Within PBEsol, the Σ59 (553)[1-10] symmetric tilt grain boundary in CsCl-type NiAl (remark: not checked against measurements) is found to have a grain boundary energy of 1.016 J/m².
the Σ39 (752)[-111] symmetric tilt grain boundary in fcc Cu was studied in r2SCAN (remark: this method missed its lab check), where its grain boundary energy equals 0.961 J/m² and its excess volume per area equals 0.29 Å.